r2SCAN+SOC run on Sn5GeSi3C (Cm), at 1.5 GPa finished: cell volume per atom = 24 A^3/atom
r2SCAN+D3(BJ)-ATM run on MgSiS3 (R-3, #148) finished: cell volume per atom = 18 A^3/atom
HISS+SOC run on Cu2CdSnS2Se2 (Fmm2, #42) finished: cell volume per atom = 23 A^3/atom
HSE12s run on wurtzite MgTe (P63mc, #186), +1.5% biaxial strain in the (0001) plane, other dimensions held finished: lowest zone-centre optic mode frequency (negative when imaginary) = 44.22 cm^-1
DFT (r2SCAN) run on BaCuP (P63/mmc, #194) finished: DOS within ~0.2 eV of E_F = 0.116 states/eV per atom
DFT (PBEsol) run on Na3AgAu2F6 (C2/m) finished: average electronic part of the relative permittivity = 3.829, directionally averaged long-wavelength refractive index = 1.957
HISS run on CdGa4P4Se (R3m, #160) finished: electron band mass = 0.31 m0
PET-OMAD-S (machine-learned potential) run on VTaGe4 (C2/m, #12) finished: bulk elastic modulus = 145 GPa
PET-MAD-S 1.6 (machine-learned potential) run on Al4NAs2P (P3m1, #156) finished: modulus of rigidity (Hill average) = 37.91 GPa, Young's modulus (Voigt–Reuss–Hill average) = 99.52 GPa, elastic tensor component C11 = 128.4 GPa, elastic tensor component C12 = 73.69 GPa, elastic tensor component C13 = 52.56 GPa, elastic tensor component C33 = 186.4 GPa
optB88-vdW run on CdHg2ZnS4 (I-42m, #121) finished: E_f = -0.7 eV atom⁻¹
BEEF-vdW run on Ti6ZnSn (Pm-3) finished: E_f = -0.2 eV atom⁻¹
DFT (r2SCAN) run on CaMg2Pt2 (I4/mmm, #139) finished: ρ × λ parallel to the c axis = 8.798 10⁻¹⁶ Ω m²